1. ReNCl4 (I4), at 4 GPa: rVV10 (remark: without LO-TO splitting) ω_max(Γ) 972 1/cm
2. PtS (P42/mmc): BEEF-vdW (remark: without LO-TO splitting) ω_max(Γ) 439 1/cm
3. RuAg4 (R-3m), keeping the RuPt4 lattice: r²SCAN (remark: without LO-TO splitting) ω_max(Γ) 247 1/cm
4. NiCuAg3 (Cm), at 4 GPa: EAM (force field) (remark: without LO-TO splitting) ω_max(Γ) 201 1/cm
5. In2GaBSb2As2 (Pmm2): PET-OMAD-S (machine-learned potential) (remark: without LO-TO splitting) ω_max(Γ) 535 1/cm
6. VC (Cmcm), keeping the VB lattice: PET-OMat-S (machine-learned potential) (remark: without LO-TO splitting) ω_max(Γ) 479 1/cm
7. InHCl (I4/mmm): GGA-PBEsol (remark: without LO-TO splitting) ω_max(Γ) 4126 1/cm
8. YLu3Sb2Se2 (Cm): GGA-PBEsol (remark: without LO-TO splitting) ω_max(Γ) 188 1/cm